Calculated properties

According to ωB97M-V/SMD//B3LYP-D4, acid hydrolysis of the Si–O bond in the SiO2 cluster model Si(OSiH3)F2-OSiH3 by aqueous H3O⁺ (1 M etchant, 3 more waters treated explicitly, associative channel) (remark: this method missed its lab check; probably too high, as the hydronium must stay beside the bond) has a reactant complex (RC) electronic energy relative to infinitely separated reactants of -27.0 kJ/mol, an electronic energy ΔE of the first TS (formation of the silicon-oxygen bond) with the isolated reactants as zero of -6.8 kJ/mol, an electronic energy ΔE of the first intermediate (an adduct) with the separated reactants as zero of -13.3 kJ/mol, an electronic energy of the hydrogen-transfer transition state (TS2) referenced to the infinitely separated reactants of 10.2 kJ/mol, an electronic energy of the addition intermediate Int2 relative to the separated-reactant asymptote of 5.3 kJ/mol and an electronic energy of adduct INT3 minus the sum of the electronic energies of the isolated reactants of 5.6 kJ/mol. At the ωB97M-V/SMD//B3LYP-D4 level, the aqueous cleavage of the Ge-Ge bond of Ge(GeH3)(OH)2-GeH3 (a cluster model of germanium) by acid hydrolysis with H3O⁺ (direct reaction in 1 M etchant without forming an adduct, 3 extra explicit solvent waters) (remark: this method missed its lab check; probably too high, as the hydronium must stay beside the bond) shows a reactant complex (RC) electronic energy relative to infinitely separated reactants of -53.8 kJ/mol, an electronic energy of the transition state relative to the separated reactants (Ge-O forms, Ge-Ge breaks and H transfer) of 105.1 kJ/mol and an electronic energy of the product complex relative to the isolated reactants of -47.7 kJ/mol. At the ωB97M-V/SMD//B3LYP-D4 level, the aqueous cleavage of the Si-O bond of Si(CH3)(OH)2-OSiH3 (a cluster model of a low-k organosilicate) by water (helped by NH4⁺) (3 further explicit waters, etchant at 1 mol/L, associative path) (remark: this method missed its lab check) shows a reactant complex (RC) electronic energy relative to infinitely separated reactants of -48.2 kJ/mol, an electronic energy change from the isolated reactants to the first TS (silicon–oxygen bond formation and 2 hydrogen transfers) of 38.4 kJ/mol, an adduct-intermediate electronic energy measured from the reactants at infinite separation of 33.6 kJ/mol, an electronic energy of the second transition state (Si–O bond breaking with 2 hydrogen transfers) with respect to the isolated reactants of 40.4 kJ/mol and an electronic energy of the product complex relative to the isolated reactants of -31.9 kJ/mol. At the ωB97M-V/SMD//B3LYP-D4 level, the breaking of the Y-O bond in a cluster model of Y2O3, Y(OH)F(H2O)-OY(OH)2(H2O), on reaction with HF2⁻ in the aqueous phase (3 additional explicit waters, etchant concentration 1 mol/L, via initial coordination of the entering group to the metal) (remark: this method missed its lab check; includes the metal's uptake of water; the metal may hold too few waters; forms with a further bridge, which can be much lower, were left out) shows a reactant complex (RC) electronic energy relative to infinitely separated reactants of -184.4 kJ/mol, an electronic energy ΔE of the first TS (formation of the yttrium-fluorine bond) with the isolated reactants as zero of -172.4 kJ/mol, an electronic energy of intermediate I1 (bond retained, non-aqua ligand newly attached to the metal) measured from the separated-reactant limit of -213.6 kJ/mol, an E_elec of the Y–F bond-forming transition state TS2 relative to the sum of the isolated reactant energies of -177.5 kJ/mol, an electronic energy of the second intermediate (bond intact, new non-water ligand on the metal) relative to separated reactants of -230.8 kJ/mol and an electronic energy of the product complex relative to the isolated reactants of -195.5 kJ/mol. According to ωB97M-V/SMD//B3LYP-D4, the In-N bond-breaking step in wet etching of InN (modeled by the In(OH)2(H2O)-NH2 cluster) by liquid water (3 extra explicit H2O, pure water, hydrolysis reaction) (remark: this method missed its lab check; includes the metal's uptake of water; the metal may hold too few waters) has a reactant complex (RC) electronic energy relative to infinitely separated reactants of -67.5 kJ/mol, an electronic barrier to In–N bond scission measured from the separated reactants of -13.6 kJ/mol and an electronic energy of the product complex relative to the isolated reactants of -41.4 kJ/mol. At the ωB97M-V/SMD//B3LYP-D4 level, the aqueous oxidation of the Ge-Ge bond of GeH2(GeH3)-GeH3 (a cluster model of germanium) by ClO⁻ (3 further explicit waters, etchant at 1 mol/L, one-step oxidation) (remark: this method missed its lab check) shows a reactant complex (RC) electronic energy relative to infinitely separated reactants of -27.3 kJ/mol, an electronic energy of the transition state relative to the separated reactants (2 Ge-O bonds form, Ge-Ge breaks and O-Cl breaks) of 64.8 kJ/mol and an electronic energy of the product complex relative to the isolated reactants of -373.8 kJ/mol. According to ωB97M-V/SMD//B3LYP-D4, the aqueous oxidation of the Si-H bond of SiH(SiH3)2-H (a cluster model of silicon) by H2O2 with HF (one-step oxidation mechanism, with 3 additional explicit waters, etchant as a preformed complex at 1 M) (remark: this method missed its lab check) has a reactant complex (RC) electronic energy relative to infinitely separated reactants of -17.9 kJ/mol and an electronic energy of the product complex relative to the isolated reactants of -442.3 kJ/mol. According to ωB97M-V/SMD//B3LYP-D4, the oxidation of the Ge-Si bond in the SiGe cluster model GeH(SiH3)(OH)-SiH3 by aqueous peracetic acid (3 extra explicit H2O, [etchant] = 1 M, multistep oxidation pathway) (remark: this method missed its lab check) has a reactant complex (RC) electronic energy relative to infinitely separated reactants of -40.0 kJ/mol, an electronic energy ΔE of the first TS (formation of the silicon-oxygen bond) with the isolated reactants as zero of 15.5 kJ/mol, an electronic energy of the intermediate relative to the separated reactants (with the bond whole) of -4.2 kJ/mol, an electronic energy of the second transition state relative to the separated reactants (Ge-O forms, Ge-Si breaks, O-O breaks and 2 H transfers) of 17.3 kJ/mol and an electronic energy of the product complex relative to the isolated reactants of -496.7 kJ/mol.